formula  symmetry  theory  remark  formation enthalpy [eV/atom]
Ca2Cu2ZnO2S2  I4/mmm  HSE  -  -1.57
BaCa₂Cd  Cmcm  SCAN  doubtful: it includes the strain energy of another functional's geometry  -0.22
MgLa₂SiS₆  R3̄  r²SCAN  -  -1.70
Hf2ZrVSe8  C2/m  BEEF-vdW  doubtful: it includes the strain energy of another functional's geometry  -1.11